DFT results

When RuCoAl2 (space group I4/mmm) (+2% uniaxial strain along [100]) is calculated with SCAN, the energy relative to the unstrained cell is 5.035 meV/atom and the uniaxial stress, positive in tension is 6.690 GPa.
When ZrRuSi (space group P-62m) (-3% (0001) biaxial strain) is calculated with PET-OMAD-S (machine-learned potential), the energy relative to the unstrained cell is 22.45 meV/atom and the mean in-plane stress, positive in tension is -8.238 GPa.
When Ta₂W₂C₃N (space group Fmm2) (-3% (001) biaxial strain) is calculated with PET-MAD-S 1.6 (machine-learned potential), the energy relative to the unstrained cell is 39.95 meV/atom and the mean in-plane stress, positive in tension is -20.96 GPa.
When AuCuSn8 (space group C222) (+2% uniaxial strain along [100], other dimensions held) is calculated with MACE-MPA-0 (machine-learned potential), the energy relative to the unstrained cell is 2.096 meV/atom and the uniaxial stress, positive in tension is 1.287 GPa.
We ran PBEsol on Mg₂OsH₆ (space group Fm-3m) (+1.5% (111) biaxial strain) and found that its energy relative to the unstrained cell is 1.782 meV/atom and its mean in-plane stress, positive in tension is 2.546 GPa.
We ran PET-OMat-S (machine-learned potential) on WMoO6 (space group Pmma) (+2% biaxial strain in the (100) plane, other dimensions held) and found that its energy relative to the unstrained cell is 13.42 meV/atom and its mean in-plane stress, positive in tension is 6.987 GPa.
When ordered GaAs₀.₅Sb₀.₅ (space group Pmm2) (+2% (001) biaxial strain) is calculated with CHGNet 0.3.0 (machine-learned potential), the energy relative to the unstrained cell is 1.913 meV/atom and the mean in-plane stress, positive in tension is 0.571 GPa.
When Ga2Al2SiO8 (space group C2/m) (-0.8% biaxial strain in the (001) plane) is calculated with PBE, the energy relative to the unstrained cell is 1.569 meV/atom and the mean in-plane stress, positive in tension is -2.750 GPa.
When Zn₂TiSnO₆ (space group R3) (uniaxially strained by +1.5% along [0001]) is calculated with PBEsol, the energy relative to the unstrained cell is 1.363 meV/atom and the uniaxial stress, positive in tension is 2.938 GPa.
When SnPbSi₂Ge₄ (space group I-4) (-1% (001) biaxial strain) is calculated with PET-OMat-S (machine-learned potential), the energy relative to the unstrained cell is 1.436 meV/atom and the mean in-plane stress, positive in tension is -0.900 GPa.
When In₂AlAsSb₂ (space group P3m1) (-1.6% (0001) biaxial strain) is calculated with PBE, the energy relative to the unstrained cell is 4.642 meV/atom and the mean in-plane stress, positive in tension is -1.491 GPa.
We ran LDA on tetradymite-type Sb2SeTe2 (space group R-3m) (+2% biaxial strain in the (0001) plane, other dimensions held) and found that its energy relative to the unstrained cell is 7.875 meV/atom and its mean in-plane stress, positive in tension is 2.073 GPa.